DFT results

Within ωB97M-V/C-PCM//B3LYP-D4, the aqueous cleavage of the Si-N bond of Si(NH2)3-NHCH3 (a cluster model of SiCN) by HF (3 further explicit waters, etchant at 1 mol/L, associative path) (remark: this method missed its lab check; ωB97M-V's Si-N barriers are far below those from measured etch rates) is found to have a Gibbs energy barrier at 25 °C (largest rise from the reactants or any minimum reached first) of 20.9 kJ/mol and a log10 of the Eyring rate per bond in s⁻¹ (25 °C, 1 mol/L of etchant) of 9.1.

Within PBE0-D3(BJ)/SMD//B3LYP-D4, aqueous-phase scission of the silicon–germanium bond in SiH(GeH3)(SiH3)-GeH3 (a molecular model for SiGe) by HF (3 added explicit waters, c(etchant) = 1 mol/L, associative path instead of the lowest path located) (remark: this method missed its lab check; ωB97M-V's barriers for Ge and SiGe are far above those from measured etch rates) is found to have a Gibbs energy barrier at 25 °C (largest rise from the reactants or any minimum reached first) of 111.3 kJ/mol.

Within LC-ωPBE-D3(BJ)/SMD//B3LYP-D4, the hydrolysis of the B–F bond in [BF3–F]⁻ by H2O in aqueous solution (neat H₂O, direct path not via an adduct, 3 added explicit H₂O) (remark: this method missed its lab check) is found to have a Gibbs energy barrier at 25 °C (largest rise from the reactants or any minimum reached first) of 142.5 kJ/mol and a log10 of the Eyring rate per bond in s⁻¹ (25 °C, in pure water) of -12.2.

Within ωB97M-V/C-PCM//B3LYP-D4, the aqueous cleavage of the B-O bond of B(OH)2-OB(OH)2 (a cluster model of B2O3) by HF (3 further explicit waters, etchant at 1 mol/L, an alternative to the lowest path found, associative path) (remark: this method missed its lab check) is found to have a Gibbs energy barrier at 25 °C (largest rise from the reactants or any minimum reached first) of 60.1 kJ/mol.

Within ωB97M-V/SMD//B3LYP-D4, the breaking of the Si–Cl bond in SiCl(OH)2-Cl by aqueous HF2⁻ (microsolvated by 3 extra waters, 1 mol/L etchant, associative route) (remark: this method missed its lab check) is found to have a Gibbs energy barrier at 25 °C (largest rise from the reactants or any minimum reached first) of 31.5 kJ/mol, a log10 of the Eyring rate per bond in s⁻¹ (25 °C, 1 mol/L of etchant) of 7.3 and a log10 of the second-order Eyring rate constant per bond in L mol⁻¹ s⁻¹ (25 °C, dilute limit) of 7.3.

the aqueous cleavage of the Si-C bond of Si(OH)3-C≡CH (a cluster model of a low-k film, as made or after a plasma) by HF2⁻ (3 added explicit waters, c(etchant) = 1 mol/L, associative path instead of the lowest path located) was studied in PBE0-D3(BJ)/SMD//B3LYP-D4 (remark: this method missed its lab check), where its Gibbs energy barrier at 25 °C (largest rise from the reactants or any minimum reached first) equals 65.2 kJ/mol.

aqueous-phase scission of the germanium–silicon bond in GeH(GeH3)(SiH3)-SiH3 (a molecular model for SiGe) by the F⁻ ion (1 M etchant, +3 explicit H2O, direct reaction, no adduct formed) was studied in LC-ωPBE-D3(BJ)/SMD//B3LYP-D4 (remark: this method missed its lab check; ωB97M-V's barriers for Ge and SiGe are far above those from measured etch rates), where its Gibbs energy barrier at 25 °C (largest rise from the reactants or any minimum reached first) equals 193.8 kJ/mol and its log10 of the Eyring rate per bond in s⁻¹ (25 °C, 1 mol/L of etchant) equals -21.2.

Within PBE0-D3(BJ)/SMD//B3LYP-D4, the reaction in water in which HO2⁻ oxidizes the Si-H bond of Si(GeH3)(SiH3)2-H (a molecular model of SiGe) (extra explicit H2O: 3, etchant: 1 mol/L, reaction type: multistep oxidation) (remark: this method missed its lab check) is found to have a Gibbs energy barrier at 25 °C (largest rise from the reactants or any minimum reached first) of 79.2 kJ/mol and a log10 of the Eyring rate per bond in s⁻¹ (25 °C, 1 mol/L of etchant) of -1.1.

Within DLPNO-CCSD(T)/CBS//B3LYP-D4 plus ωB97M-V/SMD solvation, the reaction in which H2O2 oxidizes the Si-Si bond of the silicon model cluster SiH2F-SiH3 in water (extra explicit H2O: 3, etchant: 1 mol/L, reaction type: multistep oxidation) (remark: this method missed its lab check) is found to have a Gibbs energy barrier at 25 °C (largest rise from the reactants or any minimum reached first) of 97.9 kJ/mol and a log10 of the Eyring rate per bond in s⁻¹ (25 °C, 1 mol/L of etchant) of -4.4.

Within DLPNO-CCSD(T)/CBS//B3LYP-D4 plus ωB97M-V/SMD solvation, the aqueous cleavage of the B-O bond of [B(OH)F2-OSiH3]⁻ (a cluster model of borosilicate glass) by F⁻ (dissociative route in 1 M etchant with 3 extra explicit solvent waters) (remark: this method missed its lab check; continuum solvation is poor at so high a charge) is found to have a Gibbs energy barrier at 25 °C (largest rise from the reactants or any minimum reached first) of 133.8 kJ/mol and a log10 of the Eyring rate per bond in s⁻¹ (25 °C, 1 mol/L of etchant) of -10.6.

Within r2SCAN-D4/SMD//B3LYP-D4, aqueous-phase Si–C bond cleavage by H2O in Si(CH2SiH3)(OH)2-CH2SiH3 (SiC or SiCO cluster model) (3 additional explicit water molecules, pure water, associative pathway, not the lowest one found) (remark: this method missed its lab check) is found to have a Gibbs energy barrier at 25 °C (largest rise from the reactants or any minimum reached first) of 174.7 kJ/mol.

the Si–N scission reaction between F⁻ and a water-solvated silicon nitride cluster (Si(NH2)F2-NH2) (3 added explicit waters, c(etchant) = 1 mol/L, associative path instead of the lowest path located) was studied in PBE0-D3(BJ)/SMD//B3LYP-D4 (remark: this method missed its lab check; ωB97M-V's Si-N barriers are far below those from measured etch rates), where its Gibbs energy barrier at 25 °C (largest rise from the reactants or any minimum reached first) equals 52.5 kJ/mol.

Within PBE0-D3(BJ)/SMD//B3LYP-D4, Si–N bond cleavage by aqueous H2PO4⁻ in the silicon nitride cluster model Si(NH2)2F-NHSiH3 (microsolvated by 3 extra waters, 1 mol/L etchant, associative route) (remark: this method missed its lab check; probably overstates the barrier, as another protonated group would leave first; rough, as its top isn't a saddle; ωB97M-V's Si-N barriers are far below those from measured etch rates) is found to have a Gibbs energy barrier at 25 °C (largest rise from the reactants or any minimum reached first) of 50.3 kJ/mol and a log10 of the Eyring rate per bond in s⁻¹ (25 °C, 1 mol/L of etchant) of 4.0.

the aqueous cleavage of the Si-O bond of Si(OH)2(O⁻)-OSiH3 (a cluster model of SiO2 in an alkali) by HF with H3O⁺ (associative reaction path, 1 M etchant as a preformed complex, 3 added explicit waters) was studied in LC-ωPBE-D3(BJ)/SMD//B3LYP-D4 (remark: this method missed its lab check), where its Gibbs energy barrier at 25 °C (largest rise from the reactants or any minimum reached first) equals 35.1 kJ/mol and its log10 of the Eyring rate per bond in s⁻¹ (25 °C, 1 mol/L of preassociated etchant) equals 6.6.

Within PBE0-D3(BJ)/SMD//B3LYP-D4, aqueous-phase scission of the tantalum–oxygen bond in TaO(OH)2-OTaO(OH)2 (a molecular model for Ta2O5) by H3PO4 (plus 3 explicit H2O, etchant conc. 1 M, route beginning with attachment of the incoming group to the metal) (remark: this method missed its lab check; the metal has fewer neighbors than in many solids, so may react far more easily than its film; the metal may hold too few waters; ωB97M-V's barriers on metals are below measured ones; forms with a further bridge, which can be much lower, were left out) is found to have a Gibbs energy barrier at 25 °C (largest rise from the reactants or any minimum reached first, even off the path) of 57.2 kJ/mol and a log10 of the Eyring rate per bond in s⁻¹ (25 °C, 1 mol/L of etchant) of 2.8.

the aqueous cleavage of the Si-O bond of SiF3-OPO(OH)2 (a cluster model of phosphosilicate glass) by HF2⁻ (3 further explicit waters, etchant at 1 mol/L, associative path) was studied in LC-ωPBE-D3(BJ)/SMD//B3LYP-D4 (remark: this method missed its lab check), where its Gibbs energy barrier at 25 °C (largest rise from the reactants or any minimum reached first) equals 35.9 kJ/mol and its log10 of the Eyring rate per bond in s⁻¹ (25 °C, 1 mol/L of etchant) equals 6.5.